## H/Si(110) surface, H-covered everywhere but the reaction site, reaction CH3* + H* → CH4(g) (recombinative desorption) at two bonded surface atoms (Si-CH3 and Si-H), 1.25 nm² surface cell
r2SCAN+rVV10 results
zero point energy correction to the activation barrier from the path's start: -0.10 eV
ZPE correction to the reaction energy, with separated products as the final state: 0.00 eV

## a 2-atom Mo cluster on Ru(0001), with a full layer of H in fcc hollows, lowest form found, including any reaction with the surface
r2SCAN+rVV10 results
remark: it reacts with the surface, and a lower structure may well be missing
minimum Mo–Mo distance within the cluster: 2.33 Å
nearest-neighbor distance to a surface H atom: 1.89 Å
overall charge state of the cluster from Bader charge analysis: 1.61 e
μ_spin(cluster), Hirshfeld: 0.0 μB
cluster adhesion energy referenced to the unrelaxed gas-phase cluster in its supported shape (positive means bound): 6.33 eV